When a defect pair of O-site N and Hf-site Al in polar orthorhombic hafnium dioxide (Pca2$_1$) (charge -1, spin 1/2, on the O site with 3 Hf at a mean 2.10 Å, about C1 symmetry, nucleus: O with 1 Al at 1.99 Å and 2 Hf at 2.01 to 2.12 Å, 2.63 Å from the atom with the most spin) is calculated with HSE06 (remark: the electron may be partly the host's own), the isotropic ¹⁷O hyperfine coupling a is -7.09 MHz, the axial ¹⁷O hyperfine coupling b (A∥ = a + 2b) is -3.98 MHz, the net spin on the atom (in its Voronoi cell) is 0.021 electrons, the net s spin on the atom (in its PAW sphere) is 0.001 electrons and the net p spin on the atom (in its PAW sphere) is 0.018 electrons. We ran DD-PBE0 on HSE06 geometries on Fe on Ge's site in rutile GeO2 (P42/mnm) (charge 0, spin 1, about D2h symmetry, nucleus: O with 3 Ge at 1.87 to 1.91 Å, 3.35 Å from the atom with the most spin, mean of 4 alike) and found that its isotropic ¹⁷O hyperfine coupling a is 0.02 MHz, its axial ¹⁷O hyperfine coupling b (A∥ = a + 2b) is -0.27 MHz, its quadrupole coupling eQVzz/h of ¹⁷O is 8.06 MHz and its net spin on the atom (in its Voronoi cell) is 0.000 electrons.